Calculated properties

[isotropic Eliashberg theory in r2SCAN] rhombohedral KNb2B2O2 (space group R-3m): T_c obtained from the isotropic Eliashberg equations with the r²SCAN functional = 0.1 K
[isotropic Eliashberg theory in r2SCAN] trigonal Th4Si3Te2 (space group P-3m1): T_c obtained from the isotropic Eliashberg equations with the r²SCAN functional = 0.0 K